Compound & Symmetry & System & Functional & Remark & Formation energy [eV] \\
\hline
CsRbCa$_2$Bi$_2$ & P4mm & neutral vacant bismuth site (Va$_\text{Bi}$) (site 1 of 2), 24-atom cell, chemical potentials of the pure elements & AM05 & doubtful: it includes the strain energy of another functional's geometry & 3.18 \\
Sr$_5$Ga$_5$Bi & P$\bar{6}$m2 & neutral vacant strontium site (Va$_\text{Sr}$) (14-fold site), 33-atom cell, chemical potentials of the pure elements & HSE06 & doubtful: it includes the strain energy of another functional's geometry & 0.61 \\
Sr2Ir4InGe3 & P-4m2 & neutral Ir vacancy (site 2 of 3), 30-atom cell, from the pure elements & SevenNet-l3i5 (machine-learned potential) & - & 0.95 \\
Sc$_3$In$_2$AlN$_6$ & Pm & neutral vacant nitrogen site (Va$_\text{N}$) (site 2 of 6), 48-atom cell, chemical potentials of the pure elements & PET-OMat-S (machine-learned potential) & - & 2.54 \\
LaZnAl2Si & I4mm & neutral La-on-Al antisite, 25-atom cell, from the pure elements & AM05 & doubtful: it includes the strain energy of another functional's geometry & 1.47 \\
Ti5NbCN5 & P3m1 & neutral C interstitial, 48-atom cell, from the pure elements & GAM & doubtful: it includes the strain energy of another functional's geometry & 7.34 \\
La6In2O & Fm-3m & neutral La-on-In antisite, 36-atom cell, from the pure elements & MS1 & doubtful: it includes the strain energy of another functional's geometry & 2.17 \\
SrMg$_8$Zn$_4$ & C2/m & neutral vacant zinc site (Va$_\text{Zn}$), 26-atom cell, chemical potentials of the pure elements & mBEEF & doubtful: it includes the strain energy of another functional's geometry & 1.23 \\